Simulation summary

Q: What does HSE06 hybrid DFT give for a Sc substitutional on Bi (ScBi) in Bi₂Ge₃O₉ (P6₃/m) (1-in-4 replacement)?
A: The lattice parameter a is 6.927 Å, the unit-cell edge length c is 10.11 Å, the average nearest-neighbor distance at the 3-coordinate dopant site is 1.962 Å and the change in cell volume per atom is -2.522 %.

Task: estimate the HSE06 hybrid DFT result for rubidium strontium bismuth oxide (RbSr₂BiO₅) (Immm).
Answer: lattice parameter a 4.225 Å, unit-cell parameter b 6.320 Å, unit-cell edge length c 11.54 Å, density 5.922 g/cm3, average nearest-neighbor distance 2.282 Å and min. internuclear distance 2.085 Å

Q: What does r2SCAN meta-GGA give for a Se substitutional on Ag (SeAg) in chalcopyrite silver gallium disulfide (I4̄2d) (1-in-8 replacement)?
A: The lattice parameter a is 5.819 Å, the unit-cell edge length c is 10.25 Å, the average nearest-neighbor distance at the 4-coordinate dopant site is 2.791 Å and the change in cell volume per atom is 0.818 %.

Q: What does r2SCAN meta-GGA give for Ge substituting for In (site 1 of 4) in In4Al3P6As (R3m) (1 in 12)?
A: The lattice parameter a is 4.051 Å, the unit-cell edge length c is 69.95 Å, the average nearest-neighbor distance at the 4-coordinate dopant site is 2.463 Å and the change in cell volume per atom is -0.526 %.

Task: estimate the r2SCAN meta-GGA result for a Si substitutional on Ga (SiGa) in θ-CuGa₂ (P4/mmm) (12.5% Si doping).
Answer: lattice parameter a 2.805 Å, unit-cell edge length c 5.747 Å, average nearest-neighbor distance at the 9-coordinate dopant site 2.633 Å and change in cell volume per atom -0.701 %

Q: What does r2SCAN meta-GGA give for intermetallic PdAg (P6̄m2)?
A: The lattice parameter a is 2.820 Å, the unit-cell edge length c is 4.644 Å, the density is 11.13 g/cm3, the average nearest-neighbor distance is 2.820 Å and the min. internuclear distance is 2.820 Å.

Task: estimate the r2SCAN meta-GGA result for a Zn substitutional on Au (ZnAu) (3-fold site) in strontium gold germanide (Sr₂Au₆Ge₃) (P31m) (1-in-18 replacement).
Answer: lattice parameter a 7.855 Å, unit-cell edge length c 4.524 Å, average nearest-neighbor distance at the 3-coordinate dopant site 2.677 Å and change in cell volume per atom -0.081 %

Q: What does r2SCAN meta-GGA give for a Mn substitutional on Fe (MnFe) in magnesium iron tantalum oxide (Mg₂FeTaO₆) (R3) (1-in-4 replacement) (remark: not the ground state)?
A: The lattice parameter a is 5.150 Å, the unit-cell edge length c is 13.88 Å, the average nearest-neighbor distance at the 3-coordinate dopant site is 1.957 Å and the change in cell volume per atom is -0.091 %.

Q: What does r2SCAN meta-GGA give for intermetallic CoNi₂AgAl₄ (P4/mmm)?
A: The lattice parameter a is 5.883 Å and the unit-cell edge length c is 2.946 Å.

Q: What does r2SCAN meta-GGA give for intermetallic Ti₄NbRu₅ (P4/mmm)?
A: The lattice parameter a is 3.073 Å, the unit-cell edge length c is 15.52 Å, the density is 8.946 g/cm3, the average nearest-neighbor distance is 2.659 Å and the min. internuclear distance is 2.648 Å.

Q: What does r2SCAN meta-GGA give for intermetallic Nb₃W₄Mo₄ (C2/m)?
A: The lattice parameter a is 28.77 Å, the unit-cell parameter b is 4.509 Å, the unit-cell edge length c is 2.766 Å, the density is 12.96 g/cm3, the average nearest-neighbor distance is 2.741 Å and the β angle of the conventional unit cell is 93.77 deg.

Q: What does r2SCAN meta-GGA give for Hg substituting for Ga in Sc5Pt4Ga (P4/mmm) (1 in 4)?
A: The lattice parameter a is 3.305 Å, the unit-cell edge length c is 16.57 Å, the average nearest-neighbor distance at the 14-coordinate dopant site is 3.126 Å and the change in cell volume per atom is 0.871 %.

Task: estimate the r2SCAN meta-GGA result for a Ge substitutional on Si (GeSi) in YMo₂Si₂C (P4/mmm) (1-in-16 replacement).
Answer: lattice parameter a 4.204 Å, unit-cell edge length c 5.296 Å, average nearest-neighbor distance at the 5-coordinate dopant site 2.574 Å and change in cell volume per atom 0.240 %

Task: estimate the r2SCAN meta-GGA result for Ca₂H₃Cl (P3̄m1).
Answer: lattice parameter a 3.846 Å, unit-cell edge length c 6.565 Å, density 2.342 g/cm3, average nearest-neighbor distance 2.396 Å and mean interatomic distance between chlorine and its 14 nearest neighbouring atoms 3.107 Å

Q: What does r2SCAN meta-GGA give for Cr substituting for Ge in half-Heusler TiPtGe (F-43m) (1 in 8)?
A: The lattice parameter a is 5.965 Å, the average nearest-neighbor distance at the 4-coordinate dopant site is 2.575 Å and the change in cell volume per atom is 0.907 %.

Q: What does r2SCAN meta-GGA give for intermetallic Fe₄Co₂PtNi₉ (Pmmm)?
A: The lattice parameter a is 3.563 Å, the unit-cell parameter b is 3.583 Å and the unit-cell edge length c is 14.10 Å.